Calculated properties

## baddeleyite (ZrO$_{2}$), Ti interstitial defect (Ti$_{\mathrm{i}}$)
DD-RSH-CAM results
remark: a lower state may be missing; this method missed its lab check on levels
zero-phonon line energy E$_{ZPL}$ for capture of a hole by the defect with charge +3: 3.15 eV
relaxation energy for hole capture in charge state +3: 1.39 eV
average vibrational quantum for hole capture by a center of charge +3: 68 meV
lower limit of the Huang-Rhys parameter for hole capture at q = +3: 20.5
classical barrier ΔE$_{b}$ for non-radiative hole capture in the +3 charge state: 0.56 eV
emission peak energy for radiative hole capture in charge state +3: 1.76 eV

## bare rutile TiO2(110), ordered monolayer of the thiol C4H10S (R-SH → RS* + H*, R = butyl, H* on a surface anion), 2.61 molecules per square nanometre, with 1 in the computational cell
rev-vdW-DF2 results
remark: this kind of calculation missed its lab check; sensitive to the slab's thickness
monolayer thickness (top atom of the uncoated surface to top atom of the molecules, excluding H): 3.8 Å